Computed values

hexagonal Ti3C2As (#194)
functional: r2SCAN+D3(BJ)
volume: 12 Å³ per atom

orthorhombic vanadium monotelluride (#63), +1.2% axial strain in the [100] direction
functional: r²SCAN
calculated band gap: 0.0 eV

trigonal BaMoAsO6 (#162)
functional: PET-OMat-S (machine-learned potential)
volume: 15 Å³ per atom

monoclinic C14H24Ge2 (#12)
functional: GW (G0W0@r2SCAN)
calculated smallest direct gap: 7.568 eV